Al2BiS4(210) surface [P4/nnc]; r²SCAN; surface formation energy 0.36 J/m^2
IrPd2Te3(010) surface [Pnma]; r²SCAN (remark: perhaps lowered by a distortion); surface formation energy 0.50 J/m^2
W8C7(21-30) surface [P-6m2]; r²SCAN; surface formation energy 3.47 J/m^2
Ba3GeO(10-17) surface [R-3]; r²SCAN; surface formation energy 0.21 J/m^2
Tm3Pt3Ga8 [Immm], (101) surface; r²SCAN; surface formation energy 1.40 J/m^2
Ir7Rh2Ni2W5(010) surface [Pm], no spin; r²SCAN; surface formation energy 2.77 J/m^2
CaPdGe3 [Pm-3n], (100) surface; GGA-PBEsol; surface formation energy 0.77 J/m^2
MoV(210) surface [Pm-3m]; r²SCAN; surface formation energy 3.17 J/m^2
Pt6RhGe(311) surface [Fm-3m]; r²SCAN; surface formation energy 1.76 J/m^2
2H-BaNiO3 [P63/mmc], (10-10) surface, no spin; r²SCAN+rVV10; surface formation energy 0.87 J/m^2
Zn2Mg5O7(510) surface [Cmc21]; r²SCAN; surface formation energy 1.42 J/m^2
SrRhGe3 [P4/nmm], (103) surface; r²SCAN; surface formation energy 0.54 J/m^2
BiGe5Se6(100) surface [P21/m]; rev-vdW-DF2; surface formation energy 0.28 J/m^2
Cs3ZnF5 [I4/mcm], (101) surface, another cut; r²SCAN; surface formation energy 0.36 J/m^2
In5Zn2Pd4Ni13N4(102) surface [P4/mmm], no spin; r²SCAN; surface formation energy 1.50 J/m^2
Cu2BaSi2(102) surface [I4/mmm]; r²SCAN; surface formation energy 0.77 J/m^2
Ag8Pt7Ba3(30-31) surface [P-62m]; r²SCAN; surface formation energy 1.06 J/m^2
AlGa11O18(40-1) surface [Cm]; r²SCAN+rVV10; surface formation energy 1.35 J/m^2
HfSr2Si8O20(001) surface [I422]; r²SCAN (remark: may be polar); surface formation energy 3.64 J/m^2
Cu4Ag12TeBr15(211) surface [I-43m]; r²SCAN (remark: perhaps lowered by a distortion); surface formation energy 0.10 J/m^2
SnSi2O5(010) surface [P21/c]; r²SCAN; surface formation energy 0.28 J/m^2
CuLaAs2(111) surface [P4/nmm]; r²SCAN+rVV10; surface formation energy 1.16 J/m^2
Cu2NaSi2(103) surface [I4/mmm]; r²SCAN; surface formation energy 0.81 J/m^2
Nb4Hf2Ge6Sb5Te(001) surface [P4mm]; r²SCAN; surface formation energy 0.29 J/m^2
GaTi3(114) surface [I4/mmm]; r²SCAN; surface formation energy 2.09 J/m^2
Co3NbTa2Si3(031) surface [Imm2], no spin; r²SCAN (remark: may be polar); surface formation energy 2.69 J/m^2
Cu2Ca4Te3(01-12) surface [P-3m1]; GGA-PBEsol; surface formation energy 0.54 J/m^2
WSm2C2(113) surface [P42/mnm]; r²SCAN; surface formation energy 1.54 J/m^2
hexagonal tungsten carbide(30-31) surface; r²SCAN; surface formation energy 4.00 J/m^2; vs lab value: WC (P-6m2): mean surface energy = 2.8 J/m²
PdRuHf2As2(103) surface [I-42d]; r²SCAN (remark: may be polar); surface formation energy 1.80 J/m^2
PtBaSb(20-23) surface [P63/mmc]; r²SCAN; surface formation energy 0.71 J/m^2
Hf7Y6P14(21-34) surface [R-3]; r²SCAN; surface formation energy 0.83 J/m^2